Simulation summary

LiHfRhPb [No. 216] by MS2 -> hole effective mass (harmonic mean over directions) 0.558 m_0
Sc2ZnO4 [R3m] by r2SCAN meta-GGA -> lowest optical-branch frequency at the BZ center (negative for an imaginary mode) 96.61 cm⁻¹, average high-frequency dielectric constant 4.146, orientationally averaged refractive index in the long-wavelength limit 2.036, double refraction (ne − no) -0.049
AlGaSTe₂ [No. 9] by TASK -> CBM effective mass 0.42 m_0
FeZn2Cu [P4/mmm] by DFT (PBEsol) -> magnetic moment 0.50 μB/atom
Al₃ZnIn₂ [No. 123] by r2SCAN+SOC (remark: doubtful) -> DOS within ~0.2 eV of EF 0.365 states/eV per atom
CsCuC₂ [No. 123] by HISS+SOC -> lowest optical-branch frequency at the BZ center (negative for an imaginary mode) 32.22 cm⁻¹
Be2Hg4TeSe5 [Cm] by HSE06 hybrid DFT -> cell volume per atom 25.4 Å3/atom
GaBP₂ [No. 156], under biaxial strain of +3% in the (0001) plane, other dimensions fixed by HSE06 hybrid DFT -> computed band gap 1.02 eV